compound, space group, case, functional, remark, result
RuCoNi, I4mm, -, PBEsol, -, directionally averaged resistivity–mean free path product 5.211 10⁻¹⁶ Ω m²; basal-plane resistivity scaling figure of merit (ρ0λ) 4.497 10⁻¹⁶ Ω m²; ρ × λ parallel to the c axis 7.639 10⁻¹⁶ Ω m²
TaMoN2, P-6m2, -, PBEsol, -, "directionally averaged resistivity–mean free path product 8.748 10⁻¹⁶ Ω m²; basal-plane resistivity scaling figure of merit (ρ0λ) 9.085 10⁻¹⁶ Ω m²; ρ × λ parallel to the c axis 8.142 10⁻¹⁶ Ω m²; Voigt-Reuss-Hill Poisson ratio ν_VRH 0.269; speed of sound (longitudinal, polycrystalline) 7.166 km/s; aggregate shear-wave velocity VS 4.026 km/s"
NiMo, P4/mmm, on the lattice of NiCu, PBEsol, -, directionally averaged resistivity–mean free path product 4.524 10⁻¹⁶ Ω m²; basal-plane resistivity scaling figure of merit (ρ0λ) 4.020 10⁻¹⁶ Ω m²; ρ × λ parallel to the c axis 6.038 10⁻¹⁶ Ω m²
L12 TiPd3, -, at the lattice parameters of TiZn3, PBE, -, "directionally averaged resistivity–mean free path product 31.78 10⁻¹⁶ Ω m²; Voigt-Reuss-Hill Poisson ratio ν_VRH 0.287; speed of sound (longitudinal, polycrystalline) 5.442 km/s; aggregate shear-wave velocity VS 2.972 km/s; Debye temperature (elastic) 399.3 K"
TiZrC2, P4/mmm, -, PBE, -, "directionally averaged resistivity–mean free path product 26.52 10⁻¹⁶ Ω m²; basal-plane resistivity scaling figure of merit (ρ0λ) 27.10 10⁻¹⁶ Ω m²; ρ × λ parallel to the c axis 25.42 10⁻¹⁶ Ω m²; Voigt-Reuss-Hill Poisson ratio ν_VRH 0.208; speed of sound (longitudinal, polycrystalline) 8.817 km/s; aggregate shear-wave velocity VS 5.353 km/s"
CrTi2N3, P-3m1, -, PBE, -, directionally averaged resistivity–mean free path product 8.378 10⁻¹⁶ Ω m²; basal-plane resistivity scaling figure of merit (ρ0λ) 7.744 10⁻¹⁶ Ω m²; ρ × λ parallel to the c axis 10.02 10⁻¹⁶ Ω m²
TiCuAl2, P4/mmm, -, PBEsol, -, "directionally averaged resistivity–mean free path product 13.08 10⁻¹⁶ Ω m²; basal-plane resistivity scaling figure of merit (ρ0λ) 15.80 10⁻¹⁶ Ω m²; ρ × λ parallel to the c axis 9.736 10⁻¹⁶ Ω m²; Voigt-Reuss-Hill Poisson ratio ν_VRH 0.235; speed of sound (longitudinal, polycrystalline) 6.968 km/s; aggregate shear-wave velocity VS 4.102 km/s"
ThCr2Si2-type Co2TlS2, -, -, PBE, -, directionally averaged resistivity–mean free path product 15.56 10⁻¹⁶ Ω m²; basal-plane resistivity scaling figure of merit (ρ0λ) 11.45 10⁻¹⁶ Ω m²; ρ × λ parallel to the c axis 55.33 10⁻¹⁶ Ω m²
Ru3Rh, P-6m2, at the lattice parameters of Ru3Co, PBEsol, -, directionally averaged resistivity–mean free path product 5.027 10⁻¹⁶ Ω m²
RuNiCu, I4mm, -, PBEsol, -, "directionally averaged resistivity–mean free path product 6.038 10⁻¹⁶ Ω m²; basal-plane resistivity scaling figure of merit (ρ0λ) 5.259 10⁻¹⁶ Ω m²; ρ × λ parallel to the c axis 8.581 10⁻¹⁶ Ω m²; Voigt-Reuss-Hill Poisson ratio ν_VRH 0.321; speed of sound (longitudinal, polycrystalline) 5.831 km/s; aggregate shear-wave velocity VS 2.991 km/s"
Ru3Ir, P-6m2, -, PBEsol, -, directionally averaged resistivity–mean free path product 5.229 10⁻¹⁶ Ω m²
CoAl, P63/mmc, -, PBEsol, -, directionally averaged resistivity–mean free path product 7.594 10⁻¹⁶ Ω m²; basal-plane resistivity scaling figure of merit (ρ0λ) 9.892 10⁻¹⁶ Ω m²; ρ × λ parallel to the c axis 5.185 10⁻¹⁶ Ω m²
Fe2CoPd, R-3m, at the lattice parameters of Fe2CoNi, PBEsol, -, directionally averaged resistivity–mean free path product 5.630 10⁻¹⁶ Ω m²; basal-plane resistivity scaling figure of merit (ρ0λ) 4.887 10⁻¹⁶ Ω m²; ρ × λ parallel to the c axis 8.092 10⁻¹⁶ Ω m²
Co3Fe, P-3m1, -, PBE, -, directionally averaged resistivity–mean free path product 6.602 10⁻¹⁶ Ω m²; basal-plane resistivity scaling figure of merit (ρ0λ) 6.970 10⁻¹⁶ Ω m²; ρ × λ parallel to the c axis 5.971 10⁻¹⁶ Ω m²
MnPtNi, P3m1, -, PBEsol, not the ground state, directionally averaged resistivity–mean free path product 6.609 10⁻¹⁶ Ω m²; basal-plane resistivity scaling figure of merit (ρ0λ) 5.797 10⁻¹⁶ Ω m²; ρ × λ parallel to the c axis 9.183 10⁻¹⁶ Ω m²